Calculated properties

Calculations on kesterite-type Cu2ZnSiTe4 with r2SCAN+rVV10 yield a modulus of rigidity (G) of 28 GPa and a Young's modulus of 73 GPa.
With r²SCAN, we obtain for RhPtSi [Pnma] a modulus of rigidity (G) of 50.7 GPa and a Young's modulus of 141 GPa.
Calculations on orthorhombic AlOBr [Pmmn] with r2SCAN+rVV10 yield a modulus of rigidity (G) of 36 GPa and a Young's modulus of 88 GPa.
With r²SCAN, we obtain for monoclinic calcium manganese oxide Ca2Mn3O8 [C2/m] a modulus of rigidity (G) of 64 GPa and a Young's modulus of 167 GPa.